We ran HSE06-D3(BJ)//r2SCAN+rVV10 on the reaction N-Hf(NEtMe)3* + NH3 → N-Hf(NH2)(NEtMe)2* + HNEtMe (co-reactant's ligand exchange; following N-H* + Hf(NEtMe)4 → N-Hf(NEtMe)3* + HNEtMe; the grafted Hf is bonded to one NH and one NH2 of the surface) on β-Si3N4(0001) terminated with 6.0 NH2 and 6.0 NH groups per nm² (1.50 nm² surface cell) (remark: not checked against measurements) and found that its adsorption energy before reaction (negative if bound) is -0.71 eV, its reaction energy (from the separated reactants to the separated products) is 0.03 eV, its reaction energy (from the separated reactants to the separated products, at the best site found) is -0.13 eV, its reaction energy (from the separated reactants to the adsorbed products, before desorption) is 0.00 eV and its desorption energy of the gaseous product is 0.03 eV.
When an ordered alloy with Ti substituting for 1 of 16 Ge atoms in Ge (Fd-3m) (cell formula Ge15Ti, SG F-43m, charge 0, tensile axis [111], other σij = 0) is calculated with r2SCAN meta-GGA, the shortest Ge-Ge distance (among the unstrained crystal's neighbours, at the highest stress) is 2.46 Å, the longest Ge-Ge distance (among the unstrained crystal's neighbours, at the highest stress) is 2.99 Å, the shortest Ge-Ti distance (among the unstrained crystal's neighbours, at the highest stress) is 2.57 Å and the longest Ge-Ti distance (among the unstrained crystal's neighbours, at the highest stress) is 2.75 Å.
We ran r2SCAN+rVV10 on an α-In2Se3-type monolayer of Ga2S3 (at +1% biaxial strain, relaxed from a polar start, fourfold metal below and sixfold above) (remark: not checked against measurements) and found that its valence band maximum relative to the vacuum above (at 0.32 of the way from Γ to M) is -7.220 eV and its conduction band minimum relative to the vacuum above (at Γ) is -5.048 eV.
When interstitial Na in rutile GeO2 (P42/mnm) is calculated with r2SCAN with HSE06 band edges + a hydrogenic model with r2SCAN's band mass (remark: a lower state may be missing; the host's gap may be too narrow), the transition level above valence band (+1/0) is 3.73 eV and the transition level below conduction band (+1/0) is 0.02 eV.
When a free-standing (111) film of 5 cation layers cut from polar orthorhombic (Pca21) Hf0.5Zr0.5O2 (polar axis c, Hf and Zr in alternate planes, at +1.5% biaxial strain, with 1 × (OH⁻ added on the positive face and H⁺ added on the negative face) per 47 Å² cell) is calculated with r2SCAN+rVV10 (remark: not checked against measurements), the in-plane stress along the cell's 7.25 Å edge (of the equally strained bulk crystal, positive if tensile) is 5.01 GPa, the in-plane stress perpendicular to the cell's 7.25 Å edge (of the equally strained bulk crystal, positive if tensile) is 5.42 GPa, the in-plane shear stress magnitude along the cell's 7.25 Å edge (of the equally strained bulk crystal) is 0.53 GPa, the surface stress along the cell's 7.25 Å edge (positive if tensile) is 5.30 N/m, the surface stress perpendicular to the cell's 7.25 Å edge (positive if tensile) is 2.79 N/m and the magnitude of the shear surface stress along the cell's 7.25 Å edge is 0.02 N/m.
We ran LAK on r2SCAN geometries on an O atom (bonded to 3 In and 1 Ga; 3.25 Å from the defect) at an O vacancy holding one H (charge +1; as H on metal; the missing O was bonded to 2 In and 1 Ga; nearest metals Ga at 1.9 Å, In at 2.0 Å, In at 2.4 Å, Ga at 3.3 Å and Zn at 3.4 Å) in amorphous InGaZnO4 (cooled at 3 K/ps) (remark: such values missed their lab check; a learned potential made the glass) and found that its quadrupole coupling C_Q of ¹⁷O is 4.47 MHz.
We ran ωB97X-D3(BJ) on gaseous Rh(C5Me5)(CO) (name: carbonyl(pentamethylcyclopentadienyl)rhodium) (remark: a ground state's spin is unsure) and found that its Hirshfeld charge on the Rh atom is 0.20 e, its Hirshfeld charge on the pentamethylcyclopentadienyl ligand is -0.03 e and its Hirshfeld charge on the carbonyl ligand is -0.16 e.
We ran HSE06 on r2SCAN geometries on the I2 stacking fault on (0001) in BeO (P63mc) (under 3% tensile strain along the plane's normal, counting the work against that constant stress) (remark: not checked against measurements) and found that its fault energy is 72.6 mJ/m².
When O at the asymmetric 77° grain boundary (9 -5 -4 -3)/(-3 8 -5 -7) in hcp Ru (lowest arrangement found, 2.17 solute atoms per nm²) is calculated with r2SCAN + Landauer transport (remark: this method missed its lab check on pure metals' clean boundaries; the solute changed the boundary's structure), the specific resistance added to the clean boundary's is 0.076 fΩ m², the specific resistance is 0.780 fΩ m², the mean electron reflection probability (incident from the (9 -5 -4 -3) grain) is 53.7 %, the mean electron reflection probability (incident from the (-3 8 -5 -7) grain) is 57.1 % and the Landauer conductance per area is 0.7104 ×10¹⁵ S/m².
When gaseous Rh(O)H2 (name: dihydridooxorhodium) is calculated with binary-encounter-Bethe (BEB) theory on Hartree-Fock orbitals with an ωB97M-V threshold (remark: not checked against measurements; Hartree-Fock's electronic state may differ from DFT's), the electron-impact ionization rate coefficient (Maxwellian electrons, kT = 2 eV) is 1.2e-16 m³/s, the electron-impact ionization rate coefficient (Maxwellian electrons, kT = 3 eV) is 1.1e-15 m³/s, the electron-impact ionization rate coefficient (Maxwellian electrons, kT = 5 eV) is 7.9e-15 m³/s and the electron-impact ionization rate coefficient (Maxwellian electrons, kT = 10 eV) is 4.4e-14 m³/s.
When an O atom (neighbours Zn at 1.98 Å (which has 5 O), In at 2.07 Å (6 O), In at 2.08 Å (4 O); 2.6 Å from the defect) at an O vacancy holding one H (charge 0; as H on metal; the missing O was bonded to 3 In and 1 Zn; nearest metals Ga at 1.7 Å, In at 1.8 Å, In at 2.3 Å, Zn at 2.9 Å and In at 3.6 Å) in amorphous In-Ga-Zn oxide (In:Ga:Zn = 2:1:1) is calculated with HSE06 on r2SCAN geometries (remark: not checked against measurements; a learned potential made the glass; this form is never the stable one in HSE06), the isotropic ¹⁷O hyperfine coupling is -50.7 MHz, the principal ¹⁷O hyperfine value (smallest in size) is -38.1 MHz, the principal ¹⁷O hyperfine value (middle in size) is -38.6 MHz and the principal ¹⁷O hyperfine value (largest in size) is -75.4 MHz.
We ran PBEsol (partly with r2SCAN force constants) + T-matrix and Boltzmann transport on the Si vacancy in 3C-SiC (+2 charge state, 1 × 10²⁰ defects per cm³, excluding phonon scattering by free carriers) (remark: the same calculation in r2SCAN missed its lab check on dopants that give free carriers; the defect's scattering is probably a little low; may not be converged in the phonon mesh; the change in the bonds probably reaches beyond the atoms calculated; rough, as its electronic state depends on the k-points; a lower structure may have been missed; this charge state may not be the stable one; sensitive to a small gap between the defect's levels) and found that its lattice thermal conductivity at 200 K is 228 W/(m K), its lattice thermal conductivity at 400 K is 136 W/(m K) and its lattice thermal conductivity at 600 K is 101 W/(m K).
When a surface Hf atom (bonded to 6 O, and to Cl of the adsorbate; 1.5 Å below the adsorbate-free surface's top heavy atom; one of 2 alike) beside intact adsorbed Si2Cl6 on (-111)-oriented monoclinic HfO2 after surface hydroxylation (2.3 × 10¹⁴ terminal and 2.3 × 10¹⁴ bridging OH groups/cm²) (adsorption density 0.76 nm⁻²) is calculated with r2SCAN on r2SCAN+rVV10 geometries (remark: partly dissociated, with a bond stretched by over 18%; at best metastable, as a reacted form is lower), the Bader charge of Hf (ground state) is 2.66 e, the Bader charge of Hf (with the core hole, counting its charge) is 2.79 e and the range of the initial-state Hf 4f7/2 shifts over the like atoms (highest less lowest) is 0.19 eV.
We ran ωB97M-V//r2SCAN+rVV10 on dicarbonyl(methylcyclopentadienyl)(nitrosyl)molybdenum adsorbed on a full inhibitor layer of (dimethylamino)trimethylsilane (bound by SiMe3(NMe2) + H* → SiC3H9* + C2H7N; 2.7 per nm²), less one molecule per cell, on amorphous Al2O3 with 7.2 OH per nm² (1.11 nm² cell) (remark: not checked against measurements; one patch of a glass that a learned potential made; the slab has a lower form) and found that its molecular adsorption energy (negative if bound) is -1.07 eV.
We ran harmonic transition-state theory on rev-vdW-DF2 on the reaction cyclo[CH(SiI2)CHCHCHCH]* → cyclo[CH(SiI)CHCHCHCH]* + I* on Si-terminated MnP-type RhSi(011) (axes b < a < c) (remark: this method missed its lab check on barriers) and found that its log10 of the forward rate constant in s⁻¹ (200 °C) is 10.1, its log10 of the forward rate constant in s⁻¹ (300 °C) is 10.5, its log10 of the forward rate constant in s⁻¹ (400 °C) is 10.8 and its log10 of the backward rate constant in s⁻¹ (300 °C, per site at unit coverages) is 10.9.
We ran unimolecular rate theory on ωB97M(2)//PBE0-D3(BJ) on gaseous CuCl (10 Pa in 100 Pa N2) (remark: the same calculation in ωB97M-V missed its lab check on main-group rates; the vapour is mostly oligomers, which may decompose faster; faster routes may be missing) and found that its log10 of an upper bound on the total one-step unimolecular decomposition rate by way of monomers in s⁻¹ (100 °C) is -64.3, its log10 of an upper bound on the total one-step unimolecular decomposition rate by way of monomers in s⁻¹ (200 °C) is -47.5, its log10 of an upper bound on the total one-step unimolecular decomposition rate by way of monomers in s⁻¹ (300 °C) is -36.6 and its log10 of an upper bound on the total one-step unimolecular decomposition rate by way of monomers in s⁻¹ (400 °C) is -29.0.